DFT results

| crystal | case | functional | remark | result |
|---|---|---|---|---|
| amorphous SiO2 surface bearing 4.1 OH groups per nm² | reaction Ru(tmm)(CO)3 → Ru(tmm)(CO)2* + CO (Ru(tmm)(CO)3 = tricarbonyl(trimethylenemethane)ruthenium), A = 1.45 nm² per cell | r²SCAN+rVV10 | this method missed its lab check on barriers; one patch of a glass that a learned potential made; the saddle may be that of another motion; the slab has a lower form | transition-state energy (relative to the separated reactants) 1.03 eV |
| clean Ru(0001) | reaction MoCp2H2 → MoH(C5H5)2* + H* (MoCp2H2 = bis(cyclopentadienyl)dihydridomolybdenum), A = 1.01 nm² per cell | rev-vdW-DF2//r²SCAN+rVV10 | r2SCAN+rVV10 missed its lab check on barriers; a higher saddle may lie on the way; a lower path may exist; a structure isn't fully relaxed | transition-state energy (relative to the separated reactants) -2.11 eV |
| hydrogen-free a-SiOC containing 9 at.% carbon (Si42C10O64 cell) | reaction Si-O + NH3 → Si-NH2 + H-O of one molecule with one Si-O bond, local geometry of one site picked for low-energy transition and final states: 1.68 Å bond from the attacked Si (3 O and 1 C ligands) to the leaving O (bound to 2 Si, 125° apart) | rev-vdW-DF2 on r²SCAN+rVV10 geometries | barely checked against measurements; the glass is a bond-switching model; probably about 0.2 eV too low, to judge by coupled cluster on molecules | transition-state energy (relative to the free gas and the empty glass) -0.20 eV; activation barrier (from the molecule's lowest state beside the bond) 0.61 eV |
| amorphous Al2O3 surface bearing 7.2 OH groups per nm² | reaction MoCl5 → MoCl4* + Cl* at a full inhibitor layer of pivalic acid (bound by tBuCOOH + OH* → C5H9O2* + H2O; 3.6 per nm²), less one molecule per cell,, A = 1.11 nm² per cell | r²SCAN+rVV10 | not checked against measurements; from a constrained structure, not a true saddle; one patch of a glass that a learned potential made; the constraint may raise the top; the slab has a lower form | transition-state energy (relative to the separated reactants) -0.17 eV; activation barrier (from the adsorbed state) 0.61 eV; shift of the transition-state energy by the inhibitor (inhibited less uninhibited surface, each at its best site) 1.59 eV |
| amorphous TiO2 surface bearing 4.1 OH groups per nm² | reaction O-H* + TiCl4 → O-TiCl3* + HCl at a full inhibitor layer of bis(dimethylamino)dimethylsilane (bound by SiMe2(NMe2)2 + H* → SiC4H12N* + C2H7N; 2.0 per nm²), A = 1.46 nm² per cell | optB88-vdW//r²SCAN+rVV10 | not checked against measurements; from a constrained structure, not a true saddle; one patch of a glass that a learned potential made; the products lie above the transition state | transition-state energy (relative to the separated reactants) -0.37 eV; shift of the transition-state energy by the inhibitor (inhibited less uninhibited surface, each at its best site) 0.62 eV |
| amorphous Si3N4 with surface densities of 4.3 NH2 and 4.3 NH per nm² | reaction Ru(tmm)(CO)3 → Ru(tmm)(CO)2* + CO (Ru(tmm)(CO)3 = tricarbonyl(trimethylenemethane)ruthenium) at a full inhibitor layer of benzenethiol (bound by PhSH + NH2* → C6H5S* + NH3; 3.4 per nm²), less one molecule per cell,, A = 1.16 nm² per cell | HSE06-D3(BJ)//r²SCAN+rVV10 | not checked against measurements; an unconfirmed saddle; its edge-sharing tetrahedra may be unusually reactive; one patch of a glass that a learned potential made; the slab has a lower form | transition-state energy (relative to the separated reactants) 1.79 eV; activation barrier (from the adsorbed state) 2.36 eV; shift of the transition-state energy by the inhibitor (inhibited less uninhibited surface, each at its best site) 0.95 eV |
| bare C54-TiSi2(001) | reaction Hf(NMe2)4 → C8H23HfN4* + H* (by C-H scission; Hf(NMe2)4 = tetrakis(dimethylamido)hafnium) at a full inhibitor layer of butanethiol (bound by BuSH → C4H9S* + H*; 5.1 per nm²), 1.57 nm² cell | rev-vdW-DF2//r²SCAN+rVV10 | not checked against measurements; a higher saddle may lie on the way; an unconfirmed saddle; the slab has a lower form | transition-state energy (relative to the separated reactants) 2.92 eV; activation barrier (from the adsorbed state) 3.40 eV; shift of the transition-state energy by the inhibitor (inhibited less uninhibited surface, each at its best site) 5.18 eV |
| bare TiN(100) | reaction [C4H7O]* + Ru(tmm)(CO)3 → [C4H7O]Ru(tmm)(CO)2* + CO (Ru(tmm)(CO)3 = tricarbonyl(trimethylenemethane)ruthenium) at a full inhibitor layer of butanal (bound by butanal → C4H7O* + ½ H2; 5.6 per nm²), less one molecule per cell,, 1.78 nm² cell | r²SCAN+rVV10 | not checked against measurements; from a constrained structure, not a true saddle | transition-state energy (relative to the separated reactants) 1.76 eV; activation barrier (from the adsorbed state) 2.34 eV |
| clean W(110) | reaction SiH2(NEt2)2 → SiH(NEt2)2* + H* (SiH2(NEt2)2 = bis(diethylamino)silane) at a full inhibitor layer of butanethiol (bound by BuSH → C4H9* + S* + ½ H2; 2.7 per nm²), less one molecule per cell,, A = 1.48 nm² per cell | r²SCAN+rVV10 | not checked against measurements; an unconfirmed saddle | transition-state energy (relative to the separated reactants) -3.15 eV; shift of the transition-state energy by the inhibitor (inhibited less uninhibited surface, each at its best site) 0.80 eV |
| amorphous HfO2 with 6.7 OH per nm² | reaction [C2H5S]* + HfCp(NMe2)3 → NMe2* + [C2H5S]Hf(C5H5)(NMe2)2 (HfCp(NMe2)3 = (cyclopentadienyl)tris(dimethylamido)hafnium) at a full inhibitor layer of ethanethiol (bound by EtSH + OH* → C2H5S* + H2O; 3.3 per nm²), less one molecule per cell,, 1.19 nm² cell | rev-vdW-DF2//r²SCAN+rVV10 | not checked against measurements; a lower path may exist; from a constrained structure, not a true saddle; one patch of a glass that a learned potential made; the products lie above the transition state | transition-state energy (relative to the separated reactants) -0.07 eV |
| hydrogenated amorphous silicon carbonitride (SiCN:H) with 39% H (modelled as Si36N22C28H54) | reaction Si-H + H2S → Si-SH + H2 of one molecule with one Si-H bond, at one 1.49 Å bond picked as typical, with the attacked Si bonded to H at 1.49, N at 1.73, N at 1.78 and C at 1.95 Å, and the leaving H to 1 Si | PBE0-D3(BJ) on r²SCAN+rVV10 geometries | barely checked against measurements; the glass is a bond-switching model; probably about 0.2 eV too low, to judge by coupled cluster on molecules | transition-state energy (relative to the free gas and the empty glass) 1.75 eV; activation barrier (from the molecule's lowest state beside the bond) 2.26 eV |
| bare Cu(111) | reaction Ru(EtCp)2 → C14H17Ru* + H* (by C-H scission; Ru(EtCp)2 = bis(ethylcyclopentadienyl)ruthenium) at a full inhibitor layer of CF3COOH (bound by CF3COOH → C2O2F3* + ½ H2; 6.1 per nm²), less one molecule per cell,, 1.48 nm² cell | rev-vdW-DF2//r²SCAN+rVV10 | not checked against measurements | transition-state energy (relative to the separated reactants) 0.74 eV; shift of the transition-state energy by the inhibitor (inhibited less uninhibited surface, each at its best site) 0.40 eV; reaction energy (from the separated reactants to the adsorbed products) 0.61 eV |